Within DFT (r2SCAN), tetragonal CuPSe₃ [#136] is found to have a K_0 of 25 GPa.